First-principles data

When a Te-for-Br substitution (Te(Br)) in ordered YOBr0.5I0.5 (space group #99) (1 in 4) is calculated with rVV10, the net spin moment of the cell is 1 μB. We ran HSE06 on the (001) surface of YFe4Sn6 (space group I-42m) (9.4 Å film) and found that its net magnetic moment is 1.00 μB per atom. We ran HSE06+D3(BJ) on a neutral La vacancy in LaHCl2 (space group R3m) (28-atom cell, from the pure elements) (remark: doubtful: it includes the strain energy of another functional's geometry) and found that its formation energy is 9.02 eV. When a Sc-for-Nb substitution (Sc(Nb)) (site 1 of 2) in beta-BiNbO4 (1 in 4) is calculated with SevenNet-0 (machine-learned potential), the substitution energy is 1.05 eV. When CaCuAs(110) surface (space group #109) (5.8 Å film) is calculated with r2SCAN, the electron affinity is 3.26 eV. We ran r2SCAN on neutral antisite Pt on the Zn sublattice (Pt(Zn)) in ScPt2Zn (space group #139) (32-atom cell) and found that its density of states within about 0.4 eV of the Fermi level is 0.281 states/eV per atom. We ran MS-B86bl on the (100) surface of ZrGa2Al (space group I-4m2) (3.9 Å film) (remark: doubtful) and found that its density of states within about 0.2 eV of the Fermi level is 0.462 states/eV per atom. When Ni5Sn (space group R32) is calculated with r2SCAN, the density of states within about 0.4 eV of the Fermi level is 1.140 states/eV per atom, the spin polarisation near the Fermi level is -46.07 % and the largest spin moment on one atom is 0.467 μB. When MgAu3Zn4(010) surface (space group #12) (7.3 Å film) is calculated with PBEsol (remark: doubtful), the density of states within about 0.2 eV of the Fermi level is 0.324 states/eV per atom. When ordered Hf0.8Ti0.2Zn (space group #123) is calculated with BEEF-vdW (remark: doubtful: it includes the strain energy of another functional's geometry), the formation energy is -0.17 eV per atom. We ran HSE06 on YSc3Al4O12 (space group Pm) and found that its density is 4.582 g/cm³, its mean distance to the nearest neighbour is 1.933 Å, its lattice constant a is 4.984 Å, its lattice constant b is 7.251 Å, its lattice constant c is 5.251 Å and its β of the conventional cell is 90.27 °. We ran SCAN+rVV10 on a Sn-for-Al substitution (Sn(Al)) in β-Mn-type Mo3Al2C (1 in 16) (remark: doubtful: the cells may differ in a second way, such as a distortion that only some of them made, so their differences needn't come from the stated change) and found that its density of states within about 0.4 eV of the Fermi level is 0.611 states/eV per atom. When an Ir-for-Pb substitution (Ir(Pb)) in rock-salt PbTe (space group #225) (1 in 16) is calculated with mBJ, the calculated widest gap near the Fermi level is 0.529 eV and the calculated gap between filled and empty levels is 0.000 eV. Experimentally, undoped PbTe (Fm-3m) has a band gap of 0.3 eV (approximate). When Cs2ScAgF6(110) surface (space group #225) (6.3 Å film) is calculated with PBEsol, the surface energy is 0.30 J/m². We ran PBEsol on Li2CaAg2As2(11-20) surface (space group #166) (11.0 Å film) and found that its density of states within about 0.2 eV of the Fermi level is 0.076 states/eV per atom. We ran PBEsol on a Pt-for-Pd substitution (Pt(Pd)) (next to 10 Cu and 2 Pd) in Pd5Cu7 (space group #12) (10% Pt) and found that its density of states within about 0.4 eV of the Fermi level is 0.568 states/eV per atom.